DFT results

Within transition-state theory on r2SCAN+rVV10 (no better than guessing on published processes), the initial uptake of bis(cyclopentadienyl)ruthenium with no inhibitor on bare Ru(0001) versus 4H-SiC(0001), with one H on each top Si atom (at 10 Pa precursor) (remark: this method missed its lab check on sticking probabilities; first steps on ideal surfaces, not a film's selectivity; this approach missed its lab check on selectivity; uptake on H-terminated SiC may be too high; uptake on Ru(0001) may be too high) is found to have a log10 of the uptake rate on Ru(0001) over that on H-terminated SiC (150 °C) of 36.0, a log10 of the uptake rate on Ru(0001) over that on H-terminated SiC (250 °C) of 29.8 and a log10 of the uptake rate on Ru(0001) over that on H-terminated SiC (350 °C) of 25.5.
Within r2SCAN+rVV10, a freestanding (111)-oriented HfO2 thin film 3 cation layers thick, cut from the ferroelectric orthorhombic Pca2_1 phase (polar axis [001], H2O-covered surfaces (4 H2O/45 Å² each)) (remark: this method missed its lab check; includes the effect of the field from its faces' net charge) is found to have an E_ads per H2O on the clean slab (negative if exothermic) of -1.338 eV.
the gas-phase reaction BHI2 → BI + HI was studied in RPBE//PBE0-D3(BJ) (remark: not checked against measurements), where its molar enthalpy of reaction at 298 K equals 317.5 kJ mol⁻¹.
Within r²SCAN, a Zn atom (neighbours O at 1.90, 1.93, 1.99 and 2.17 Å; nearest metal Zn at 3.04 Å; 4.34 Å from the defect) at an O vacancy (charge +1; the missing O was bonded to 2 Ga and 1 Zn; nearest metals Ga at 1.8 Å, Zn at 2.2 Å, Ga at 2.3 Å, Zn at 3.1 Å and Ga at 3.1 Å) in amorphous In-Ga-Zn-O (In:Ga:Zn = 1:3:6) (remark: a learned potential made the glass; it may ionize in a larger cell; this form is never the stable one in HSE06) is found to have a N_s↑ − N_s↓ in the atom's PAW sphere of 0.003 electrons, an atomic p spin population (PAW sphere) of 0.002 electrons and an on-site d spin population (PAW sphere) of 0.002 electrons.
Zn and Ti co-doped wurtzite AlN (8.33% and 8.33% of cation sites, respectively) ((0001) film, 0% epitaxial strain, one Al40Zn4Ti4N48 SQS supercell) was studied in r2SCAN+rVV10, where its mean Z*_⊥(Al), perpendicular to c equals 2.60 e, its mean Z*_zz of Al (z ∥ c) equals 2.75 e, its mean Z*_⊥(Zn), perpendicular to c equals 1.77 e, its mean Z*_zz of Zn (z ∥ c) equals 2.06 e, its mean Z*_⊥(Ti), perpendicular to c equals 3.39 e and its mean Z*_zz of Ti (z ∥ c) equals 4.08 e.
Within transition-state theory on HSE06-D3(BJ)//r2SCAN+rVV10, tetrakis(dimethylamido)hafnium adsorbed on a full inhibitor layer of (dimethylamino)trimethylsilane (bound by SiMe3(NMe2) + H* → SiC3H9* + C2H7N; 3.4 per nm²), less one molecule per cell, on amorphous InGaZnO4 with 6.9 OH per nm² (1.16 nm² cell, gas at 10 Pa) (remark: not checked against measurements; one patch of a glass that a learned potential made; the slab has a lower form; with estimated vibrations) is found to have a log10 θ_eq of the intact molecule at 250 °C, neglecting reactions of -7.6.
One HCl molecule in hydrogenated amorphous silicon carbonitride (SiCN:H) with 21% H (modelled as Si46N32C26H28) was studied in rev-vdW-DF2 on r2SCAN+rVV10 geometries (remark: not checked against measurements; the glass is a bond-switching model; for the intact gas, which may also react with the glass; may be too low, as a cell with no path isn't counted; in some cells counted from a lower form of the glass), where its barrier to diffusion (highest point of the easiest path through the glass, relative to the lowest site, median from one cell) equals 1.55 eV.
Within ωB97M-V/C-PCM//B3LYP-D4, the aqueous-phase reaction between NH2OH and SiH(SiH3)3 forming SiH(ONH2)(SiH3)2 and SiH4 (1 M undissociated species in pure water, implicit solvent only) (remark: checked against only a few measurements) is found to have a reaction free energy at 25 °C of -54.7 kJ mol⁻¹.
The reaction C2H2(g) → C2H2* (addition to dangling bonds; one C atom bonds to each site) at two neighbouring top atoms (bare Si and bare Si) on otherwise H-covered 4H-SiC(0001) (0.98 nm² cell) was studied in r2SCAN+rVV10, where its bond length d_C–Si in the reaction product (shorter of two new bonds) equals 1.90 Å and its newly formed C-Si bond length in the product (longer of two) equals 1.90 Å.
the reaction MoH2(EtCp)2(g) + 14 HCOOH(g) → Mo(s) + 28 CO(g) + 24 H2(g) was studied in rev-vdW-DF2 (remark: this method missed its lab check, putting depositions too far uphill), where its electronic energy change of the reaction, ΔE equals 35.53 eV, its free energy of reaction, ΔG_r, at 200 °C and a partial pressure of 1 bar for each gas equals 4.93 eV, its free energy of reaction, ΔG_r, at 300 °C and a partial pressure of 1 bar for each gas equals -0.18 eV and its free energy of reaction, ΔG_r, at 400 °C and a partial pressure of 1 bar for each gas equals -5.32 eV.
P adatom on free-standing monolayer phosphorene was studied in r2SCAN+rVV10 (remark: not checked against measurements), where its formation energy when neutral (from black P) equals 1.60 eV and its formation energy when neutral (with P from the monolayer itself) equals 1.51 eV.
the transition state for H diffusion into Al/Ni-terminated NiAl(110) (between the most stable absorbed states of H at depths ≤ 2.15 Å and 2.15–4.3 Å, at 1.4 atoms/nm²) was studied in rev-vdW-DF2, where its Δr_max (host atoms) equals 0.21 Å and its lattice distortion energy of the host equals 0.35 eV.
Within rev-vdW-DF2, the dissociation of adsorbed SiH2Cl2 into adsorbed SiH2Cl and Cl on Ru(0001) (remark: this method missed its lab check; it probably has a faster way to split; no saddle was found on the path; a reactant or product has no intact minimum) is found to have a top of the proposed energy profile, with the gas-phase reactant as the zero of energy of -0.37 eV.
Within r2SCAN-D4/SMD//B3LYP-D4 with no outer waters, the aqueous conversion of [Zr(C2H3O2)(OH)4(H2O)]⁻ (distorted octahedral, singlet, ligand bound by 1 carboxyl O) to [Zr(C2H3O2)(OH)4]⁻ (octahedral, singlet, ligand bound by 2 carboxyl O) (balanced by liquid water; ligand, in any protonation state: acetate) (remark: not checked against measurements) is found to have a change in standard Gibbs free energy at 25 °C of 4.2 kJ mol⁻¹.
Within r2SCAN with spin–orbit coupling, La2IrIn8 [P4/mmm] (structure optimized with r2SCAN) is found to have a resistivity–mean free path product for transport along a, constant-λ approximation of 15.0 ×10⁻¹⁶ Ω m², a c-axis ρ₀λ figure of merit in the constant-mean-free-path approximation of 38.6 ×10⁻¹⁶ Ω m² and a ρ_0λ from the directionally averaged conductivity in the constant-mean-free-path approximation of 18.9 ×10⁻¹⁶ Ω m².
Within CCSD(T)//ωB97X-D3(BJ), the gas-phase dissociation Et2S → CH3CH2SCH2 + CH3 (parent molecule: diethyl sulfide) (remark: not checked against measurements) is found to have a bond dissociation energy at 0 K of 3.44 eV.